First-principles data

formula; space group; functional; remark; minimum optical phonon frequency ω_min at the Γ point (imaginary modes negative) [cm⁻¹]
LiIrAl2; No. 225; MACE-MPA-0 (machine-learned potential); -; 193.2
ordered Ba0.5Sr0.5ZrO3; No. 38; rigid-ion Morse (force field); doubtful; 75.82